Co-Pd compound Co₂Pd, (110)-cut slab, about 7 Å thick ({100} on the underlying cubic axes) by PBE -> density of electronic states g(E) within roughly 0.2 eV on either side of the Fermi level 1.061 states/eV per atom, degree of spin polarisation around E_F -69.17 %, maximum local spin moment 1.943 μ_B
orthorhombic MnOF (No. 62), nanosheet, 1 layer by rev-vdW-DF2 -> density of electronic states g(E) within roughly 0.2 eV on either side of the Fermi level 0.242 states/eV per atom, degree of spin polarisation around E_F 100 %, maximum local spin moment 3.697 μ_B
Ga (R-3m), (0001) surface, 6.1 Å film by r2SCAN -> density of electronic states g(E) within roughly 0.2 eV on either side of the Fermi level 0.413 states/eV per atom
monoclinic Ni-Cu compound NiCu (No. 12), (100) face, 16.2 Å film by revPBE -> density of electronic states g(E) within roughly 0.2 eV on either side of the Fermi level 1.091 states/eV per atom, degree of spin polarisation around E_F -50.43 %, maximum local spin moment 0.366 μ_B
YbSi (Cmcm), (001) surface, 5.8 Å film by r2SCAN+rVV10 -> density of electronic states g(E) within roughly 0.2 eV on either side of the Fermi level 1.050 states/eV per atom
FeB-type MnB, (001) face, 6.2 Å film by PBE -> density of electronic states g(E) within roughly 0.2 eV on either side of the Fermi level 0.725 states/eV per atom, degree of spin polarisation around E_F 22.49 %, maximum local spin moment 2.494 μ_B
Mo, (001) face, 6.3 Å film by PBEsol -> density of electronic states g(E) within roughly 0.2 eV on either side of the Fermi level 1.327 states/eV per atom
Ti2Sn (P63/mmc) by PBEsol (remark: doubtful) -> density of electronic states g(E) within roughly 0.2 eV on either side of the Fermi level 0.557 states/eV per atom
WNi (P4/mmm), (110) surface, 7.5 Å film by r2SCAN -> density of electronic states g(E) within roughly 0.2 eV on either side of the Fermi level 0.899 states/eV per atom
TiWSi4 (F222), (110) surface, 8.1 Å film by vdW-DF2 -> density of electronic states g(E) within roughly 0.2 eV on either side of the Fermi level 0.508 states/eV per atom
orthorhombic palladium nickel silicide PdNiSi₂ (No. 25) by r2SCAN -> density of electronic states g(E) within roughly 0.2 eV on either side of the Fermi level 0.268 states/eV per atom, mean Fermi velocity ⟨v_F⟩ 6.430 10⁵ m/s
NbS2 (I41/amd), (001) surface, 7.2 Å film by PBEsol (remark: doubtful) -> density of electronic states g(E) within roughly 0.2 eV on either side of the Fermi level 0.324 states/eV per atom
cubic Mn-Zn compound MnZn (No. 221) by LDA -> density of electronic states g(E) within roughly 0.2 eV on either side of the Fermi level 0.557 states/eV per atom, mean Fermi velocity ⟨v_F⟩ 3.256 10⁵ m/s, degree of spin polarisation around E_F -2.36 %, maximum local spin moment 3.046 μ_B; vs measured: Mn0.50Zn0.50 (alloy, β1, CsCl type, Pm-3m): ordered moment 3.4 μB (for Mn, canted, total Mn moment, neutron diffraction)
V₂CB, (110)-cut slab, about 8 Å thick ({100} on the underlying cubic axes), with Cr for the outermost V by PBEsol -> density of electronic states g(E) within roughly 0.2 eV on either side of the Fermi level 0.693 states/eV per atom, maximum local spin moment 0.032 μ_B
rhombohedral PbGeCTe (No. 160), nanosheet, 2 layers by rev-vdW-DF2 -> density of electronic states g(E) within roughly 0.2 eV on either side of the Fermi level 0.245 states/eV per atom
hexagonal Mn-Ir compound Mn₃Ir (No. 194), (0001) face, 8.0 Å film by PBEsol (remark: doubtful) -> density of electronic states g(E) within roughly 0.2 eV on either side of the Fermi level 1.169 states/eV per atom
orthorhombic Ti-Cu-Al compound Ti₂CuAl (No. 47) by r2SCAN -> density of electronic states g(E) within roughly 0.2 eV on either side of the Fermi level 0.874 states/eV per atom, mean Fermi velocity ⟨v_F⟩ 3.295 10⁵ m/s
cubic Fe-Co compound FeCo₃ (No. 221) by LDA -> density of electronic states g(E) within roughly 0.2 eV on either side of the Fermi level 1.102 states/eV per atom, mean Fermi velocity ⟨v_F⟩ 3.016 10⁵ m/s, degree of spin polarisation around E_F -66.62 %, maximum local spin moment 2.542 μ_B
rhombohedral scandium niobium carbide ScNbC₂ (No. 166), (112̄0) face, 4.8 Å film by PBEsol -> density of electronic states g(E) within roughly 0.2 eV on either side of the Fermi level 0.491 states/eV per atom
Y-In compound YIn₃, (111)-cut slab, about 11 Å thick, with Tl for the outermost In by PBE (remark: doubtful) -> density of electronic states g(E) within roughly 0.2 eV on either side of the Fermi level 0.599 states/eV per atom
cubic Mg-Ag-Zn compound Mg₂AgZn (No. 225) by PBE -> density of electronic states g(E) within roughly 0.2 eV on either side of the Fermi level 0.285 states/eV per atom, mean Fermi velocity ⟨v_F⟩ 12.43 10⁵ m/s
rhombohedral Pb₂CGe (No. 160), (112̄0) face, 4.9 Å film by r2SCAN+SOC (remark: doubtful) -> density of electronic states g(E) within roughly 0.2 eV on either side of the Fermi level 0.393 states/eV per atom
rhombohedral platinum telluride PtTe (No. 166), (101̄1) face, 13.5 Å film by PBE (remark: doubtful) -> density of electronic states g(E) within roughly 0.2 eV on either side of the Fermi level 0.525 states/eV per atom
monoclinic Pd-Ni compound Pd₂Ni₃ (No. 12), (100) face, 11.2 Å film by PBE -> density of electronic states g(E) within roughly 0.2 eV on either side of the Fermi level 1.649 states/eV per atom, degree of spin polarisation around E_F -79.59 %, maximum local spin moment 0.851 μ_B
cubic vanadium nickel silicide VNiSi (No. 216), (110) face, 5.7 Å film by AM05 (remark: doubtful) -> density of electronic states g(E) within roughly 0.2 eV on either side of the Fermi level 0.593 states/eV per atom, degree of spin polarisation around E_F -7.82 %
trigonal titanium sulfide TiS₂ (No. 164), nanosheet, 2 layers by PBE+D3(BJ) (remark: doubtful: the average over energy may be far from the value at the Fermi level itself, and can even change the other way) -> density of electronic states g(E) within roughly 0.2 eV on either side of the Fermi level 0.140 states/eV per atom
1T-TiSe₂ by LDA -> density of electronic states g(E) within roughly 0.2 eV on either side of the Fermi level 0.327 states/eV per atom, mean Fermi velocity ⟨v_F⟩ 4.268 10⁵ m/s
monoclinic palladium platinum cobalt oxide Pd₂PtCo₃O₆ (No. 12), (100) face, 12.7 Å film by optB88-vdW -> density of electronic states g(E) within roughly 0.2 eV on either side of the Fermi level 0.415 states/eV per atom
monoclinic tungsten molybdenum silicide WMoSi₄ (No. 12), (100) face, 3.9 Å film by PBEsol -> density of electronic states g(E) within roughly 0.2 eV on either side of the Fermi level 1.130 states/eV per atom
orthorhombic chromium tungsten boride CrWB₂ (No. 38), (010) face, 9.1 Å film by rVV10 (remark: doubtful) -> density of electronic states g(E) within roughly 0.2 eV on either side of the Fermi level 0.627 states/eV per atom
orthorhombic tantalum niobium nitride TaNbN₂ (No. 25), (010) face, 7.3 Å film by r2SCAN -> density of electronic states g(E) within roughly 0.2 eV on either side of the Fermi level 0.489 states/eV per atom
TiTaSi4 (F222) by r2SCAN -> density of electronic states g(E) within roughly 0.2 eV on either side of the Fermi level 0.246 states/eV per atom